Calculated properties

* Mn2Co4GeSb (R-3m), -3% biaxial strain in the (0001) plane, other dimensions held: PBE net magnetic moment μ 1.35 Bohr magnetons per atom
* CrNbN2 (R-3m): HSE06 net magnetic moment μ 0.49 Bohr magnetons per atom
* Nb4VS8 (P6_3/mmc): HSEsol net magnetic moment μ 0.15 Bohr magnetons per atom
* double perovskite Y2CoMnO6: PBE+U net magnetic moment μ 0.60 Bohr magnetons per atom
* SmFe2Sb2 (I4/mmm): PBE net magnetic moment μ 2.22 Bohr magnetons per atom
* Fe2H3P3O9 (P6_3/m): PBE (remark: not the ground state) net magnetic moment μ 0.59 Bohr magnetons per atom
* CaMn4O9 (P4/n): r²SCAN net magnetic moment μ 0.86 Bohr magnetons per atom
* PdNi2 (I4/mmm), alternating spin-up and spin-down (100) planes: WC net magnetic moment μ 0.00 Bohr magnetons per atom
* MnAg2Sn2 (Imma): PBE net magnetic moment μ 0.00 Bohr magnetons per atom
* Li3Ni3MnO8 (C2/m): PBE+U net magnetic moment μ 0.40 Bohr magnetons per atom
* Co2PdNi (Pmmm): LDA net magnetic moment μ 1.18 Bohr magnetons per atom
* CoB2GeO6 (R-3): r²SCAN net magnetic moment μ 0.30 Bohr magnetons per atom
* MgMnGe (P4/nmm), under uniaxial strain of -0.75% in the [001] direction: WC net magnetic moment μ 0.67 Bohr magnetons per atom
* TiW (P4/mmm): r²SCAN (remark: doubtful) net magnetic moment μ 0.37 Bohr magnetons per atom
* NbMn (Cmmm): PBE net magnetic moment μ 0.29 Bohr magnetons per atom
* MnFePtNi5 (P4/mmm), -2% biaxial strain parallel to (100): PBEsol net magnetic moment μ 1.20 Bohr magnetons per atom
* Fe2Co4PbSi (R-3m), +1% biaxial strain parallel to (0001): PBEsol net magnetic moment μ 1.20 Bohr magnetons per atom
* Mn2AsBr (P3m1), P = 2 GPa: HSE06 net magnetic moment μ 0.00 Bohr magnetons per atom
* VFe2Be (Fm-3m): LDA net magnetic moment μ 0.16 Bohr magnetons per atom
* Co3LaB (Pm-3m): PBE net magnetic moment μ 0.11 Bohr magnetons per atom
* TiSiCSn (Pmm2): PBE net magnetic moment μ 0.28 Bohr magnetons per atom
* cubic elpasolite Rb2KCrF6: TASK net magnetic moment μ 0.30 Bohr magnetons per atom
* Mg8Cr2Ir15 (C2/m): PBE net magnetic moment μ 0.00 Bohr magnetons per atom
* FeGa2Te4 (P-42m), +3% biaxial strain parallel to (001): HSEsol (remark: not the ground state) net magnetic moment μ 0.57 Bohr magnetons per atom
* TiVO4 (Cmmm), (010) in-plane biaxial strain of +1%, no out-of-plane cell relaxation: PBE net magnetic moment μ 0.17 Bohr magnetons per atom
* IrCo2NiPt4 (P4/mmm): r²SCAN net magnetic moment μ 0.75 Bohr magnetons per atom
* perovskite yttrium chromite, +2% biaxial strain parallel to (100): r²SCAN (remark: not the ground state) net magnetic moment μ 0.60 Bohr magnetons per atom
* LuMn2NiGa2 (P-62m): PBE net magnetic moment μ 0.92 Bohr magnetons per atom
* NdGeSi (Imma), -4.5% biaxial strain in the (001) plane, other dimensions held: r²SCAN net magnetic moment μ 1.10 Bohr magnetons per atom
* Mn3Co3Sn2 (Amm2), -3% biaxial strain parallel to (001): PBE net magnetic moment μ 1.26 Bohr magnetons per atom
* D03 Mn3Ga (Fm-3m), at the lattice parameters of Ru3Ga: PBEsol net magnetic moment μ 1.58 Bohr magnetons per atom; vs measured: Mn3Ga (cubic D0_3, Fm-3m): saturation moment per atom 0.133 μB (film, 300 K, on V-buffered MgO, possible atomic disorder)
* VCr3N4 (Pmmm): PBE (remark: not the ground state; doubtful) net magnetic moment μ 0.84 Bohr magnetons per atom